Formula, Case, Functional, Remark, Result
a-SiO2 terminated by OH at an areal density of 4.1 nm⁻², "band of the O-H stretch of weakly hydrogen-bonded OH bonded to Si (one mode per cell) at the reacting site after the step O-H* + Si(nPr)Cl3 → O-Si(nPr)Cl2* + HCl, lateral cell size 1.5 nm²", rev-vdW-DF2, "one small patch, and a learned potential made the glass; the product may have lower forms", mean length of the stretching bonds 0.980 Å
β-Si3N4(0001) with 6.0 NH2 and 6.0 NH per nm², "band of the Si-N stretch of NH2 bonded to Si (mixed with the motion of the slab's own bonds; 3 modes per cell) at the reacting site before the step N-H* + Hf(NMe2)4 → N-Hf(NMe2)3* + HNMe2, 1.5 nm² cell", r2SCAN+rVV10, -, mean length of the stretching bonds 1.728 Å; Cartesian force constant between the bond's two atoms (along the bond) 20.2 eV/Å²; share of the named motion in the band 66 %
clean 2×1-reconstructed Si(001) surface, "band of the symmetric B-H stretch of BH2 bonded to Si (one mode per cell) at the reacting site after the step BH3(g) → BH2* + H* (at the two atoms of one dimer (bare Si and bare Si)), lateral cell size 2.4 nm²", rev-vdW-DF2, the product may have lower forms, mean length of the stretching bonds 1.201 Å
"hydroxylated α-Al2O3(0001), with 15.3 bridging OH per nm²", "band of the Al-O stretch of OH bonded to two Al (one mode per cell) at the reacting site after the step O-H* + MoF6 → O-MoF5* + HF, 1.4 nm² cell", r2SCAN+rVV10, the product may have lower forms, mean length of the stretching bonds 1.800 Å; Cartesian force constant between the bond's two atoms (along the bond) 12.0 eV/Å²
Ge(110) slab with H atoms on the remaining surface sites, "band of the Ge-H stretch of GeH bonded to three Ge (2 modes per cell) at the reacting site before the step Si2H6(g) → Si2H5* + H* (at two bonded surface atoms (bare Ge and bare Ge)), lateral cell size 1.4 nm²", rev-vdW-DF2, -, mean length of the stretching bonds 1.563 Å
hydroxylated m-HfO2(-111) with 2.3 terminal and 2.3 bridging OH groups per nm², "band of the O-H stretch of hydrogen-bonded OH bonded to two Hf and Mo (one mode per cell) at the reacting site after the step Mo(CO)6 → Mo(CO)5* + CO, lateral cell size 1.3 nm²", PBEsol, the product may have lower forms, mean length of the stretching bonds 1.065 Å